First-principles data

Formula & Case & Functional & Remark & Solution energy (taking up hexagonal La2O3 and giving off monoclinic HfO2) [eV per La] & Change on doping in the vacuum-level step (face near the dopants minus far face) [eV] \\
\hline
isolated slab with 6 metal-atom layers built from bulk P21/c HfO$_2$ in the (-111) orientation & La-doped in the top cation layer, 2 La on Hf sites and 1 oxygen vacancy per 44 Å², unpassivated & PBEsol on r2SCAN+rVV10 geometries & not checked against measurements & -0.533 & -1.61 \\